DFT results

With LAK on r2SCAN geometries, we obtain for an O atom (bonded to 3 Ga; 2.64 Å from the defect) at interstitial H (charge -1; as H on metal; nearest metals Ga at 1.6 Å, Ga at 2.3 Å, Ga at 2.6 Å, Ga at 2.7 Å and Ga at 3.1 Å) in amorphous Ga2O3 (remark: such values missed their lab check; a learned potential made the glass; usually not the lowest form at this charge; includes a lasting rearrangement of the glass) a quadrupole coupling C_Q of ¹⁷O of 5.00 MHz.

With HISS, we obtain for As_O in alpha-quartz SiO₂ (P3₂21, trigonal) (total magnetic moment 1 μB for q = +2 and 0 μB for q = +1, metastable configuration at q = +2) (remark: the spin is unsure; a lower state was found; this method missed its lab check) a transition level above valence band (+2/+1) of 1.65 eV and a transition level below conduction band (+2/+1) of 7.32 eV.

Calculations on the gas-phase dissociative electron attachment e⁻ + GeMe3F → GeMe2F⁻ + CH3 with PBE0-D3(BJ)//ωB97X-D3(BJ) (remark: not checked against measurements) yield a thermochemical threshold energy at 0 K of 1.74 eV.

Calculations on the gas-phase dissociation Y(MeCp) → Y + MeCp with CCSD(T)//ωB97X-D3(BJ) (remark: not checked against measurements; a ground state's spin is unsure; an atom's spin-orbit lowering may be too small) yield a bond dissociation energy at 0 K of 4.21 eV.

Calculations on Ni(Me-amd) adsorbed on Al/Ni-terminated NiAl(110) (Me-amd: N,N'-dimethylacetamidinate) with rev-vdW-DF2 yield a shortest bond from adsorbate Ni to surface Ni of 2.26 Å, a shortest bond from adsorbate Ni to surface Al of 2.37 Å, a shortest bond from adsorbate N to surface Al of 1.96 Å, a longest C-N bond length within the adsorbate of 1.47 Å, a C-C bond length within the adsorbate of 1.51 Å and a Ni-N bond length within the adsorbate of 1.86 Å.

Calculations on the Cᵢ–N_Si pair in diamond cubic Si (Fd3̄m, cubic) (charge -1, C1 symmetry, local vibrational mode: the 3rd highest of 5) with HSE06 at r2SCAN's lattice yield a harmonic wavenumber (64-site cell, one k-point) of 683 cm-1.

Calculations on O_N in hexagonal InN with HSE06 (remark: a further charge may be stable; this method missed its lab check) yield a highest stable charge of 1 e and a lowest stable charge of 0.00 e.

With r2SCAN + spin-orbit coupling, we obtain for BaCd₁₁ (I4₁/amd, tetragonal) (r2SCAN-relaxed structure) a mean Fermi velocity of 8.38 ×10⁵ m/s.

With r2SCAN on r2SCAN+rVV10 geometries, we obtain for a C atom (bonded to H and 2 C, and to Ir of the surface; one of 3 alike) of intact adsorbed pyridine on pristine iridium (111) substrate (adsorbate coverage of 0.98 per nm²) a Bader charge of C (ground state) of -0.09 e, a Bader charge of C (with the core hole, counting its charge) of -1.17 e, an adsorbate's gain of Bader electrons with the core hole (which overstates the charge transfer) of 0.86 and a range of the initial-state C 1s shifts over the like atoms (highest less lowest) of 0.21 eV.

With LAK on r2SCAN geometries, we obtain for a Ga atom (bonded to 4 O at 1.82 to 1.94 Å) in amorphous In-Ga-Zn oxide (In:Ga:Zn = 2:1:1) (defect-free, quenched sample 2) (remark: such values missed their lab check; a learned potential made the glass) a quadrupole coupling C_Q of ⁷¹Ga of 18.7 MHz.

Calculations on lanthanum-doped Hf₀.₅Zr₀.₅O₂, monoclinic P21/c polymorph, 12.5% cation-site substitution, 3.12% of O sites vacant as compensation (-2% biaxial strain relative to the polar phase's (001) plane, lowest-energy orientation for this phase, one Hf₁₄Zr₁₄La₄O₆₂ SQS cell) with PBEsol (remark: not checked against measurements) yield a mean static permittivity (at fixed strain) of 20.2, a static permittivity normal to the film (at fixed strain, with its long axis along the film's normal and its twofold axis in the film's plane) of 17.9, a mean optical permittivity of 5.08, a lowest principal static permittivity (at fixed strain) of 17.8, a middle principal static permittivity (at fixed strain) of 20.3 and a highest principal static permittivity (at fixed strain) of 22.5.

With RPBE ΔSCF on r2SCAN+rVV10 geometries, we obtain for a surface Rh atom (bonded to 9 Rh, and to Se of the adsorbate; 0.1 Å above the adsorbate-free surface's top heavy atom) beside intact adsorbed H2Se on pristine rhodium (111) substrate (adsorbate coverage of 1.01 per nm²) (remark: its lab check passed, but had no case like this; at best metastable, as a reacted form is lower) a core-level Rh 3d5/2 binding energy (from the Fermi level, calibrated to one measured line) of 307.09 eV and a core-level Rh 3d5/2 binding-energy shift (relative to the substrate's own line) of -0.13 eV.

With ωB97M-V//ωB97X-D3(BJ), we obtain for the gas-phase dissociative electron attachment e⁻ + SiH(NMe2) → SiH⁻ + NMe2 (remark: not checked against measurements) a thermochemical threshold energy at 0 K of 2.97 eV.

Calculations on W on Al's site paired with interstitial Al in Al5W (P6322) (lowest such form found) with RPBE + dilute-defect thermodynamics with r2SCAN vibrations (remark: not checked against measurements) yield a log10 of the equilibrium concentration per lattice site at 400 °C (stoichiometric crystal) of -38.0, a log10 of the equilibrium concentration per lattice site at 400 °C (0.2 at.% excess Al) of -43.7 and a log10 of the equilibrium concentration per lattice site at 400 °C (0.2 at.% excess W) of -31.0.

Calculations on an adlayer of NH2 on Si-terminated ZrSi2(021) (axes c < a < b) (0.92 nm² cell) with r2SCAN+rVV10//rev-vdW-DF2 (remark: not checked against measurements) yield a mean formation energy per adsorbate (1.1 per nm², against NH3(g) and H2(g)) of -1.60 eV, a mean formation energy per adsorbate (4.4 per nm², against NH3(g) and H2(g)) of -1.09 eV and a mean formation energy per adsorbate (6.6 per nm², against NH3(g) and H2(g)) of -0.87 eV.

Calculations on the gas-phase dissociative electron attachment e⁻ + HfCpF → HfF + Cp⁻ with PBE0-D3(BJ)//ωB97X-D3(BJ) (remark: not checked against measurements) yield a thermochemical threshold energy at 0 K of 2.61 eV.

With r2SCAN-D4//ωB97X-D3(BJ), we obtain for the gas-phase dissociative electron attachment e⁻ + BMe2(AsH3) → BMe(AsH3) + CH3⁻ (remark: not checked against measurements; a ground state's spin is unsure; the neutral has a lower form) a thermochemical threshold energy at 0 K of 3.93 eV.

Calculations on the aqueous cleavage of the Si-N bond of SiF3-NHSiH3 (a cluster model of silicon nitride) by water (helped by H3PO4) (3 further explicit waters, etchant at 1 mol/L, associative path) with ωB97M-V/C-PCM//B3LYP-D4 (remark: this method missed its lab check) yield a Gibbs energy of the fourth intermediate relative to the separated reactants (adduct, 25 °C) of -31.7 kJ/mol, a Gibbs energy of the fifth transition state relative to the separated reactants (Si-O breaks, 25 °C) of 9.3 kJ/mol, a Gibbs energy of the fifth intermediate relative to the separated reactants (adduct, 25 °C) of 0.7 kJ/mol and a Gibbs energy of the product complex relative to the separated reactants (25 °C) of -12.4 kJ/mol.

With r2SCAN-D4//PBE0-D3(BJ), we obtain for the gas-phase reaction SiH3Cl + NH3 → SiH2Cl(NH2) + H2 a reaction enthalpy at 298 K of -57.4 kJ/mol.

Calculations on N_O in amorphous In-Ga-Zn-O (In:Ga:Zn = 2:3:1) (O site, first coordination shell in the undefected structure: 2 Ga (1.85, 2.02 Å) + 1 In (2.09 Å)) with HSE06 (relaxed in HSE06) (remark: a learned potential made the glass; not checked against measurements, and a related check on crystals missed; one site in one model; includes a lasting rearrangement of the glass) yield a reaction energy of filling the O vacancy (negative if favourable) (from ½N2, charge 0 when empty and -1 when filled, Fermi level at the conduction band minimum) of 0.94 eV and a reaction energy of filling the O vacancy (negative if favourable) (from ½N2, charge +2 when empty and -1 when filled, Fermi level at the conduction band minimum) of 1.19 eV.

With r2SCAN+rVV10, we obtain for rs-Al₀.₆₇Sc₀.₃₃N with 4.17 cation% Zn and 4.17 cation% Ti (relaxed lattice parameters and positions (zero stress), one Al₂₈Sc₁₆Ti₂Zn₂N₄₈ SQS, no configurational averaging) a mean Bader charge of Al of 2.52 e, a mean Bader charge of Sc of 1.89 e, a mean Bader charge of Zn of 1.15 e, a mean Bader charge of Ti of 2.10 e and a mean Bader charge of N of -2.24 e.

Calculations on the B_Si–B_Si pair in beta-Si₃N₄ (charge -1, spin 1/2, about Cs symmetry, nucleus: B with 4 N at 1.59 to 1.71 Å, part of the defect, 1.71 Å from the atom with the most spin) with DD-PBE0 on HSE06 geometries yield an isotropic ¹¹B hyperfine coupling a of -18.1 MHz, an axial ¹¹B hyperfine coupling b (A∥ = a + 2b) of 1.94 MHz, a quadrupole coupling eQVzz/h of ¹¹B of 0.63 MHz and a net spin on the atom (in its Voronoi cell) of -0.011 electrons.

Calculations on the aqueous equilibrium [CdF(H2O)5]⁺ ⇌ [CdF(OH)(H2O)3] + H2O + H⁺ with r2SCAN-D4/SMD//B3LYP-D4 with no outer waters and a literature proton hydration energy (remark: the same calculation in ωB97M-V/SMD missed its lab check; the method's mean absolute error on like measurements is 4.0 log units; a structure keeps a stray imaginary mode) yield a pKa at 25 °C of 11.2.

Calculations on bare m-HfO₂(1̄11) with adsorbed F₂ (coverage 0.76 per nm², reacted: split into 2 × F (on Hf), 1 F-F bond opened) with rev-vdW-DF2//r2SCAN+rVV10 (remark: not checked against measurements) yield a reactive adsorption energy from the gas (negative if exothermic) of -3.62 eV.